Calculated properties

Na4AlNH4 (R3m, rhombohedral) by r²SCAN+rVV10 => formation energy from the elements -0.53 eV atom⁻¹
ordered Zr0.5Ti0.5F3 (Fm-3m, cubic) by r²SCAN+U => calculated density 2.98 g/cm3, E_compound − E_competing phases 34 meV per atom
Mn5PdPt4 (C2/m, monoclinic) by r2SCAN => magnetization M 0.00 μB per atom
InWO (P-3) by r2SCAN => calculated density 10.31 g/cm3, density of states at the Fermi level 0.27 per eV per atom
Fe2AlIrO6 (Pnnm, orthorhombic) by r²SCAN, by a search for non-collinear orders => total magnetization from a noncollinear calculation 0.00 μB per formula unit
HoCoFeCl7 (C2) by r²SCAN+U+rVV10 (remark: 4f moments left out; the magnetic order is undecided) => magnetization M 0.00 μB per atom
Fe2Ge (Pbcm, orthorhombic) by r2SCAN => calculated density 8.04 g/cm3, E_coh 4.36 eV atom⁻¹, density of states at the Fermi level 0.638 per eV per atom
CuCr4VS8 (P3m1), (11-20) surface by r2SCAN => surface energy σ 1.01 J m-2
Ag2ScCl7 (P-1, triclinic) by r²SCAN+rVV10 => volume 24.2 Å3/atom
Cm2AgAl (Fm-3m, cubic) by r2SCAN => volume 24.8 Å3/atom
Ba10Ni5O17 (C2/m, monoclinic) by r2SCAN => occupied O p-band center -2.54 eV
LaMnCuGe2 (I-4m2), (116) surface by r2SCAN => workfunction 3.59 eV
YScTe3 (Pnma) by r²SCAN+rVV10 => calculated density 5.75 g/cm3, E_compound − E_competing phases 24 meV per atom, E_coh 4.75 eV atom⁻¹
Y2SbS3 (P-3m1, trigonal) by r²SCAN+rVV10 => first-step mass loss due to S release 12.2 %
Ag2MgSiS4 (I-42m, tetragonal) by r2SCAN => formation energy from the elements -0.76 eV atom⁻¹
Ti3BO (010) surface (Cmcm, orthorhombic) by r2SCAN => surface energy σ 1.61 J m-2
ScZrO3 (R32, rhombohedral) by r2SCAN => calculated density 4.98 g/cm3, E_compound − E_competing phases 160 meV per atom, E_coh 7.12 eV atom⁻¹, density of states at the Fermi level 0.31 per eV per atom
In2RuVO8 (P2/c, monoclinic) by r2SCAN => volume 11.3 Å3/atom
GaTaO2 (Cmcm, orthorhombic) by r2SCAN => volume 14.9 Å3/atom
Ti5Si2O (C2/m, monoclinic) by PET-MAD, harmonic, on a structure that the potential relaxed and DFT didn't => wavenumber of the lowest-lying q = 0 optical phonon computed with an ML potential (negative for an unstable mode) 177 cm⁻¹, highest Γ-point phonon frequency without LO-TO splitting (machine-learning potential) 463 cm⁻¹, lowest cell-doubling zone-boundary phonon frequency (MLIP, imaginary modes shown as negative) 102 cm⁻¹, frequency of the most unstable phonon mode with a machine-learned interatomic potential (negative, or 0 if all modes are stable) 0 cm⁻¹, maximum phonon frequency (machine-learning potential) 463 cm⁻¹, MLIP-predicted mean phonon wavenumber 281 cm⁻¹
Na3SmSb2 (Ia-3, cubic) by r²SCAN+rVV10 => calculated density 3.93 g/cm3, E_compound − E_competing phases 65 meV per atom
CuIn2GeO6 (C2/c, monoclinic) by r²SCAN+rVV10 => formation energy from the elements -1.67 eV atom⁻¹
ordered Cd0.2Zn0.8O (P2_1, monoclinic) by r2SCAN => magnetization M 0.00 μB per atom
NbN2 (niobium dinitride) (Cmce, orthorhombic) by r2SCAN => volume 13.3 Å3/atom